Calculated properties

Calculations on a free-standing (011) film of 8 cation layers cut from polar orthorhombic (Pca21) HfO2 (polar axis c, with 5 H2O taken up on each face per 37 Å² cell) with r²SCAN+rVV10 (remark: not checked against measurements) yield a cation interlayer relaxation Δd_7,8 vs. bulk (counted from the P+ surface) of 0.7 %.